Computed values

r2SCAN+rVV10 shifted to the HSE06 gap predicts that Cs3ScS3 (C2/m) has a refractive index at long wavelengths of 1.90, an electronic permittivity of 3.61, a refractive index at 589 nm of 1.97, a birefringence at long wavelengths of 0.074, a birefringence at 589 nm of 0.089 and a Abbe number of 18. r2SCAN+rVV10 shifted to the HSE06 gap gives C16H8F8I4S2 (P-1) a refractive index at long wavelengths of 1.87, an electronic permittivity of 3.50, a refractive index at 589 nm of 1.93, a birefringence at long wavelengths of 0.485, a birefringence at 589 nm of 0.566 and a Abbe number of 20. r2SCAN shifted to the HSE06 gap gives Tl2V8O21 (C2/m) a refractive index at long wavelengths of 2.37, an electronic permittivity of 5.63, a refractive index at 589 nm of 2.55, a birefringence at long wavelengths of 0.127, a birefringence at 589 nm of 0.250 and an onset of direct absorption at 1 per μm of 2.57 eV. r2SCAN+rVV10 shifted to the HSE06 gap gives C14H6F8Si (C2/c) a refractive index at long wavelengths of 1.75, an electronic permittivity of 3.08, a refractive index at 589 nm of 1.82, a birefringence at long wavelengths of 0.450, a birefringence at 589 nm of 0.540 and a Abbe number of 15. r2SCAN+rVV10 shifted to the HSE06 gap predicts that CsLiCeTe3 (P21/m) has a refractive index at long wavelengths of 2.60, an electronic permittivity of 6.78, a refractive index at 589 nm of 3.01, a birefringence at long wavelengths of 0.351, a birefringence at 589 nm of 0.668 and an onset of direct absorption at 1 per μm of 1.54 eV. r2SCAN+rVV10 shifted to the HSE06 gap predicts that Rb2NaLiTe2 (Ibam) has a refractive index at long wavelengths of 2.06, an electronic permittivity of 4.24, a refractive index at 589 nm of 2.19, a birefringence at long wavelengths of 0.010, a birefringence at 589 nm of 0.013 and a Abbe number of 11. r2SCAN+rVV10 shifted to the HSE06 gap predicts that Li2BiSbTe4 (P2/m) has a refractive index at long wavelengths of 4.10, an electronic permittivity of 16.8, a refractive index at 589 nm of 5.62, a birefringence at long wavelengths of 0.232, a birefringence at 589 nm of 0.699 and an onset of direct absorption at 1 per μm of 1.60 eV. r2SCAN shifted to the HSE06 gap predicts that MgSO4 (F-43m) has a refractive index at long wavelengths of 1.37, an electronic permittivity of 1.86, a refractive index at 589 nm of 1.37, a Abbe number of 81, an onset of direct absorption at 1 per μm of 8.67 eV and a calculated onset above band gap of 1.62 eV. Measurements on MgSO4 (rhombic) find a refractive index of 1.56 (at 589 nm).